{"compound": "Ga2BAs3", "space_group": "P3m1", "system": "neutral B vacancy, 24-atom cell, from the pure elements", "method": "MACE-MPA-0 (machine-learned potential)", "energy of formation [eV]": -0.24}
{"compound": "GaAlNb6", "space_group": "Pm-3", "system": "Al_Ga^{×} center, 32-atom cell, chemical potentials of the pure elements", "method": "PET-OMAD-S (machine-learned potential)", "energy of formation [eV]": 0.12}
{"compound": "TiSnS3Se", "space_group": "P3m1", "system": "neutral S vacancy (site 2 of 3), 24-atom cell, from the pure elements", "method": "PBE+D3(BJ)", "energy of formation [eV]": 1.79}
{"compound": "FeRuS4", "space_group": "P2/m", "system": "V_Ru^{×} center, +1.5% biaxial strain in the (010) plane of the ordered structure, 24-atom supercell, referenced to the pure elements", "method": "PET-OMat-S (machine-learned potential)", "energy of formation [eV]": 2.03}
{"compound": "TaScS6", "space_group": "Pm", "system": "V_Sc^{×} center, 32-atom cell, chemical potentials of the pure elements", "method": "r2SCAN+D3(BJ)", "energy of formation [eV]": 7.17}
{"compound": "Ga2In3P3Sb2", "space_group": "Cm", "system": "In_Ga^{×} center (site 1 of 2), 30-atom cell, chemical potentials of the pure elements", "method": "revPBE", "remark": "doubtful: it includes the strain energy of another functional's geometry", "energy of formation [eV]": 0.04}
{"compound": "Ga5As4Sb", "space_group": "Cm", "system": "Ga_As^{×} center (site 2 of 4), 30-atom cell, chemical potentials of the pure elements", "method": "PET-OMAD-S (machine-learned potential)", "energy of formation [eV]": 1.75}
{"compound": "C15 Mo2Hf", "system": "V_Mo^{×} center, hafnium-rich, 24 atoms/cell", "method": "GGA-PBEsol", "energy of formation [eV]": 3.14}